With ωB97X-D3(BJ), we obtain for gaseous GaMe2(CH2SiMe3)⁺ (doublet, cation of: dimethyl(trimethylsilylmethyl)gallium) a center-to-ligand d_min(Ga–C) of 1.933 Å, a largest Ga–C separation between centre and ligand of 2.232 Å, a smallest C–Ga–C bond angle of 104 ° and a largest carbon–gallium–carbon bond angle of 148 °.
With HSE06-D3(BJ)//r2SCAN+rVV10, we obtain for the reaction [C5H7O2]* + AlMe2(OiPr) → Me* + [C5H7O2]AlMe(OiPr)* (AlMe2(OiPr) = isopropoxodimethylaluminium) at a full inhibitor layer of acetylacetone (enol) (bound by Hacac + OH* → C5H7O2* + H2O; 3.6 per nm²) on amorphous Al2O3 with 7.2 OH/nm² (slab cell with a surface area of 1.11 nm²) (remark: not checked against measurements; a higher saddle may lie on the way; an unconfirmed saddle; one patch of a glass that a learned potential made; the slab has a lower form) an ETS relative to the separated reactants of 0.79 eV and an activation barrier relative to the adsorbed state of 2.37 eV.
With r2SCAN+rVV10, we obtain for brookite TiO2 with 4 Zr for Ti in 8 formula units (one quasi-random cell, stress-free) (remark: this method missed its lab check; the brookite cell is partly reconstructed; these methods wrongly put other TiO2 phases below rutile; the brookite cell's phonons weren't tested) a total energy referenced to the rutile polymorph of -58.4 meV per formula unit.
Calculations on interstitial O in amorphous In-Ga-Zn oxide (In:Ga:Zn = 2:3:1) (charge -2, as an oxide ion, with O bonded to Ga at 1.94 Å, Ga at 1.95 Å, In at 2.18 Å, In at 2.34 Å) with r2SCAN (remark: a learned potential made the glass) yield a highest local vibrational mode frequency of the defect (harmonic, frozen host) of 591 1/cm and a Bader charge of that O of -1.32 e.